Computed values

The (010) surface of Ag2CdSnSe2S2 (Pc) was studied in r2SCAN+rVV10, where its surface energy per unit area equals 0.35 J/m2.
tetragonal MgAl2SiP4 (1 0 2) (I-42m, no. 121) was studied in r2SCAN, where its surface energy per unit area equals 0.97 J/m2.
The (111) surface of HfRe (Pm-3m) was studied in r2SCAN, where its surface energy per unit area equals 2.90 J/m2.
Within r2SCAN, orthorhombic HfTi2Si6 (0 2 3) (Cmcm, no. 63) is found to have a surface energy per unit area of 1.53 J/m2.
The (1 1 1) facet of tetragonal Hf3O4(CO4) (I-42m, no. 121) was studied in r2SCAN, where its surface energy per unit area equals 0.92 J/m2.
Within r2SCAN, orthorhombic CrNiB3 (1 1 1) (Cmcm, no. 63) is found to have a surface energy per unit area of 2.10 J/m2.
Within r2SCAN, the (110) surface of BaZn2Al2N4 (P4/m) is found to have a surface energy per unit area of 1.02 J/m2.
Within r2SCAN, orthorhombic ReOsSi2P (2 1 1) (Pbcn, no. 60) is found to have a surface energy per unit area of 2.14 J/m2.
hexagonal ZnS (10-10) was studied in r2SCAN, where its surface energy per unit area equals 0.50 J/m2.
monoclinic Cu2MgSiSe3S (1 1 1) (Cm, no. 8) was studied in r2SCAN, where its surface energy per unit area equals 0.51 J/m2.
tetragonal LuNi4As2 (2 1 0) (P4_2/mnm, no. 136) (without spin polarization) was studied in r2SCAN, where its surface energy per unit area equals 1.59 J/m2.
Within r2SCAN, monoclinic SnSi2O6 (1 0 0) (C2/c, no. 15) is found to have a surface energy per unit area of 1.05 J/m2.
Within LDA, the (001) surface of La2Pt6Si (P4mm) is found to have a surface energy per unit area of 1.39 J/m2.
The (111) surface of IrInP6 (Pn-3) was studied in r2SCAN, where its surface energy per unit area equals 0.82 J/m2.
orthorhombic Sc3As2S (0 1 0) (Immm, no. 71) was studied in r2SCAN+rVV10, where its surface energy per unit area equals 0.88 J/m2.
rhombohedral Cd3(BO3)2 (01-15) (R-3c, no. 167) was studied in r2SCAN, where its surface energy per unit area equals 0.60 J/m2.